{"compound": "In3P2As", "space_group": "I-4m2", "method": "PBE+D3(BJ)", "bulk modulus B [GPa]": 62}
{"compound": "wurtzite indium monoantimonide", "system": "at 0.5 GPa", "method": "MACE-MPA-0 (machine-learned potential)", "bulk modulus B [GPa]": 42, "experiment": "InSb (zincblende, F-43m) at ambient pressure: bulk modulus 47 GPa"}
{"compound": "SnSi2O6", "space_group": "C2", "system": "at 4 GPa", "method": "GLLB-SC", "electron band mass [m0]": 0.57}
{"compound": "ordered GaP0.25As0.75", "space_group": "R3m", "system": "-0.5% biaxial strain in the (0001) plane", "method": "PBE", "V/N [Å^3/atom]": 22.8}
{"compound": "Hf2ZrVN4", "space_group": "Pmm2", "method": "MACE-MPA-0 (machine-learned potential)", "V/N [Å^3/atom]": 11.3}
{"compound": "ordered In0.5Al0.5GaO3", "space_group": "Cm", "system": "+2.4% uniaxial strain along [100]", "method": "SevenNet-l3i5 (machine-learned potential)", "V/N [Å^3/atom]": 11.2}
{"compound": "VSe (vanadium(II) selenide)", "space_group": "Fm-3m", "system": "started as R-3m", "method": "PBEsol", "remark": "not the ground state", "density of states within about 0.2 eV of the Fermi energy [states/eV per atom]": 1.500, "Fermi-surface average of vF [10⁵ m/s]": 2.019, "spin polarisation in the vicinity of the Fermi level [%]": 83.37, "max. atomic spin moment ms [Bohr magnetons]": 2.347, "energy relative to the rock-salt phase [meV atom⁻¹]": -0.35}
{"compound": "PbAs2Nb2O9", "space_group": "I4/mmm", "method": "PBE+D3(BJ)", "directional harmonic mean hole mass ⟨1/mh*⟩⁻¹ [m0]": 1.998}